{"formula": "Bi2Sb4S4Te5", "case": "freestanding sheet", "xc": "DFT-LDA", "EA [eV]": 4.90}
{"formula": "CaMg5As4", "sg": "P-3m1", "case": "(11-20) surface, 6.4 Å film", "xc": "r²SCAN", "EA [eV]": 3.60}
{"formula": "AgCl", "sg": "P4_2/mnm", "case": "(100) surface plane, 14.1 Å thick film", "xc": "PBEsol+D3(BJ)", "EA [eV]": 4.97, "experimental value": "AgCl (Fm-3m): electron affinity 3 eV"}
{"formula": "AuTlBr4", "sg": "C2/m", "case": "freestanding sheet, layer count 3", "xc": "rVV10", "EA [eV]": 6.10}
{"formula": "scheelite-type CaMoO4", "case": "(001) surface plane, 11.3 Å thick film", "xc": "GGA-PBEsol", "EA [eV]": 4.08}
{"formula": "Ag3Te", "sg": "I4/mmm", "case": "(100) surface plane, 4.3 Å thick film", "xc": "EV93", "EA [eV]": 3.29}
{"formula": "InSbTe3", "sg": "Pnma", "case": "freestanding sheet, 1L", "xc": "r2SCAN+rVV10+SOC", "EA [eV]": 4.21}
{"formula": "Pb4SnSe2Te3", "sg": "Imm2", "case": "(100) surface plane, 8.9 Å thick film", "xc": "optB88-vdW", "EA [eV]": 3.91}
{"formula": "InGa3N2Sb2", "sg": "Cm", "case": "(010) surface plane, 5.7 Å thick film", "xc": "GGA-PBEsol", "EA [eV]": 4.38}
{"formula": "SbAsTe3", "sg": "C2/m", "case": "freestanding sheet, layer count 2", "xc": "DFT-LDA", "EA [eV]": 4.28}
{"formula": "Mg2Cd2S3Te", "sg": "R3m", "case": "(11-20) surface plane, 6.3 Å thick film", "xc": "r²SCAN", "EA [eV]": 3.56}
{"formula": "Ge2O3", "case": "Se substituting for O in a sheet, 1 in 18", "xc": "HSE", "remark": "doubtful", "EA [eV]": 2.06}
{"formula": "Cs2CrF6", "sg": "Fm-3m", "case": "(110) surface plane, 12.6 Å thick film", "xc": "r²SCAN", "EA [eV]": 6.08}
{"formula": "Cs2PbF6", "sg": "P-3m1", "case": "(11-20) surface, 6.4 Å film", "xc": "HSEsol", "EA [eV]": 3.23}
{"formula": "InAl4As3Sb2", "sg": "C2", "case": "(100) surface, 9.4 Å film", "xc": "HSEsol", "EA [eV]": 4.15}
{"formula": "TlI-type TlBr", "case": "freestanding sheet, layer count 2", "xc": "HSE", "EA [eV]": 2.35}